Simulation summary

r²SCAN+rVV10 gives Co substituting for Cu (12-fold site) in Cu2Sb (space group P4/nmm) (under -1.5% of biaxial strain in the (001) plane, 1 in 16) (remark: doubtful: it includes the strain energy of another functional's geometry) a ΔE_sub of 0.1 eV.